Computed values

Formula; System; Theory; Remark; Result
wurtzite gallium nitride; gallium–nitrogen divacancy, net magnetization 2 μB (q = +2), 1 μB (q = +1); DD-r2SCAN; such values missed their lab check; "emission linewidth at 0 K for electron capture by the +2 charge state 0.39 eV; emission FWHM at 0 K for hole capture in charge state +1 0.34 eV"
zinc-blende gallium arsenide; bismuth-on-arsenic substitution, 1 × 10²⁰ neutral defects per cubic centimeter; PBEsol (partly with r2SCAN force constants) + T-matrix and Boltzmann transport; the same calculation in r2SCAN missed its lab check; "phononic thermal conductivity kph at 200 K 29.1 W m⁻¹ K⁻¹; phononic thermal conductivity kph at 400 K 16.1 W m⁻¹ K⁻¹; phononic thermal conductivity kph at 600 K 11.1 W m⁻¹ K⁻¹"
gas-phase EI fragmentation TaOI + e⁻ → [TaI]⁺ + O + 2e⁻; -; CCSD(T)//ωB97X-D3(BJ); "not checked against measurements; a ground state's spin is unsure"; 0 K thermochemical threshold energy 15.28 eV
antipolar orthorhombic (Pbca) Hf0.5Zr0.5O2 doped with 12.5 cat.% Al, charge-compensated by oxygen vacancies on 3.12% of the O sites; zero stress, one Hf14Zr14Al4O62 special quasirandom structure (SQS); DFT (r2SCAN); not checked against measurements; calculated bandgap energy (counting any defect levels) 4.3 eV
α-cristobalite SiO2(101) surface with 4.9 single silanols/nm²; "etch step (*O)3HfF + H2O(g) → (*O)2HfF(OH)···*OH (H2O adding across the Hf-O back bond; Hf in place of the reacting Si atom), in-plane cell area of 1.63 nm²"; r2SCAN+rVV10; charges from the smooth valence density; "net Bader charge on the atoms originating from the gas at the transition state 0.02 e; total Bader charge of the gas-derived atoms in the adsorbed product state 0.05 e"
surface reaction SiH2Cl* → SiH2* + Cl* on the Si-terminated PtSi(011) surface (axes b < a < c); -; harmonic transition-state theory on RPBE//rev-vdW-DF2; no saddle, as the path falls straight to the products; "log10(kf/s⁻¹) at 200 °C 5.1; log10(kf/s⁻¹) at 300 °C 6.3; log10(kf/s⁻¹) at 400 °C 7.1; log10 of the reverse rate coefficient in s⁻¹ per surface site at 300 °C, for unit coverages of the reacting species 5.5"
Mo/N-terminated β-Mo2N(001) covered with atomic oxygen; A = 1.08 nm²; RPBE//rev-vdW-DF2; not checked against measurements; "adlayer formation energy per adsorbate at 0.9/nm², with gas-phase O2 as the reference state -2.82 eV; adlayer formation energy per adsorbate at 3.7/nm², with gas-phase O2 as the reference state -2.66 eV; adlayer formation energy per adsorbate at 5.6/nm², with gas-phase O2 as the reference state -2.64 eV; adlayer formation energy per adsorbate at 7.4/nm², with gas-phase O2 as the reference state -2.59 eV; adlayer formation energy per adsorbate at 9.3/nm², with gas-phase O2 as the reference state -2.58 eV; adlayer formation energy per adsorbate at 11.1/nm², with gas-phase O2 as the reference state -2.42 eV"
dissociation of adsorbed CH2C(O)O into adsorbed CHC(O)O and H on Ru(10-11); -; RPBE//rev-vdW-DF2; not checked against measurements; reaction energy relative to isolated adsorbed species, without coadsorbate interactions -0.09 eV